Ca6(BrO)2(O2)5 (P-1); r2SCAN+rVV10; volume 14.3 Å³/atom
AlCo₃Fe₂ (P-3m1, trigonal); DFT (r2SCAN); largest atomic moment 3.00 μB; magnetisation 1.70 T; size of the spin polarisation at Fermi level 100 %; lead of parallel spins over the best other order 141.9 meV per magnetic atom
Li₂Pb₂Se₂Te (R-3m, rhombohedral); r2SCAN+rVV10; volume 26.1 Å³/atom
VCr4 (I4/m); DFT (r2SCAN); density 6.65 g/cm³; energy above competing phases 22 meV/atom; cohesive energy 3.70 eV/atom; states at Fermi level 0.50 per eV per atom
Ti3Sn2O8 (Pbam); DFT (r2SCAN); shear modulus 17 GPa; Young's modulus 44 GPa
Cu₃LiPt₅ (P-31m, trigonal); DFT (r2SCAN); density 15.67 g/cm³; energy above competing phases 13 meV/atom; cohesive energy 4.92 eV/atom; states at Fermi level 0.54 per eV per atom
BaCa₂Li₄N₆Si₂ (C2/m, monoclinic); DFT (r2SCAN); volume 11.8 Å³/atom
SnWO4 (C2/c); DFT (r2SCAN); density 6.82 g/cm³; energy above competing phases 75 meV/atom; cohesive energy 5.71 eV/atom
Pd3Be16Zn5 (P-43m); DFT (r2SCAN); density 5.60 g/cm³; energy above competing phases -3 meV/atom; cohesive energy 3.59 eV/atom; states at Fermi level 0.12 per eV per atom
AsPt₆Si₂ (I4/mmm, tetragonal); DFT (r2SCAN); density 14.95 g/cm³; energy above competing phases 64 meV/atom; cohesive energy 5.70 eV/atom; states at Fermi level 0.27 per eV per atom
Ba₃CaF₈ (I4/mmm, tetragonal); DFT (r2SCAN); density 4.62 g/cm³; energy above competing phases 38 meV/atom; cohesive energy 5.41 eV/atom
KBaZnAlTe4 (I222); r2SCAN+rVV10; mean surface energy of the equilibrium shape 0.43 J/m²; share of the equilibrium shape on its main form of face 45 %; flatness of the equilibrium shape 1.03; elongation of the equilibrium shape 1.15; sphericity of the equilibrium shape 0.96; formation energy of a 5 nm particle -0.997 eV per atom